Computed values

Within PET-MAD-S 1.6 (machine-learned potential), a (100)-oriented ordered Sc0.6In0.4N surface (C2/m) (18.6 Å thick film) is found to have a surface energy γ of 3.07 J/m^2.

Within PET-OMat-S (machine-learned potential), a substitutional Ga dopant (site 1 of 2) in R8 Ge (1 out of 32) is found to have a substitution energy E_sub of -0.08 eV.

Within DFT (PBE), a (10-10)-oriented Ag2F surface (P-3m1) (7.5 Å thick film) is found to have a density of states within about 0.2 eV of the Fermi energy of 0.149 states/eV per atom.

Within DFT (PBE), V2CoNiGe2 (P-4m2) (remark: doubtful) is found to have a density of states within about 0.4 eV of the Fermi energy of 0.720 states/eV per atom and a spin polarisation of the electronic states near the Fermi level of 58.85 %.

Ta3CN2 (Cm) was studied in DFT (PBEsol), where its a-axis length equals 7.676 angstrom, its lattice parameter b equals 2.958 angstrom, its unit-cell parameter c equals 5.862 angstrom, its crystal density equals 14.91 g/cc, its mean nearest-neighbour (NN) spacing equals 2.218 angstrom and its β (conventional cell) equals 102.7 degrees.

Within DFT-LDA, the neutral Hf vacancy in HfTaTe4 (P-3m1) (supercell size: 24 atoms, reference: pure elements) (remark: doubtful: it includes the strain energy of another functional's geometry) is found to have a ΔEf of 4.25 eV.

Within PW91, a (0001)-oriented Pt2Sn3 surface (P63/mmc) (6.5 Å thick film) is found to have a work function φ of 3.88 eV.

The (100) surface of Pd2GeSi (Pmn21) (5.2 Å film) was studied in DFT (PBE), where its mean nearest-neighbour (NN) spacing equals 2.438 angstrom, its z_max − z_min of the slab's atomic positions equals 3.363 angstrom and its shortest interatomic distance equals 2.391 angstrom.

Within r²SCAN+D3(BJ)-ATM, ordered InSe0.5S0.5 (P3m1) is found to have an elastic modulus C44 of 8.96 GPa.

PdPtTe2 (P-3m1) was studied in DFT (PBEsol), where its compression modulus equals 125 GPa.

A nanosheet of NbMoSe4 (Cm) (number of layers: 2) was studied in r²SCAN+rVV10, where its density of states within about 0.2 eV of the Fermi energy equals 0.584 states/eV per atom.

Mg2InSn (Cmmm) was studied in DFT (PBEsol), where its E_form equals -0.16 eV atom⁻¹.